We ran r²SCAN molecular dynamics on the recoil ejection of Ir from the surface of clean (111)-oriented iridium surface (outward kick perpendicular to the surface on the top-layer Ir that is the highest atom, 9 Ir-Ir surface bonds, 0.76 nm² supercell at 0 K) (remark: not checked against measurements) and found that its estimated final outward KE of ejected Ir following a recoil of 9.783 eV is 0.45 eV and its estimated final outward KE of ejected Ir following a recoil of 12.82 eV is 3.52 eV.